DFT results

| formula | symmetry | system | functional | calculated smallest direct gap [eV] |
|---|---|---|---|---|
| CuBC4N4 (copper(I) tetracyanoborate) | P-43m, No. 215 | -2.4% biaxial strain in the (111) plane | r2SCAN+D3(BJ) | 3.550 |
| HfSeH2 | R3m, No. 160 | - | r2SCAN+SOC | 0.885 |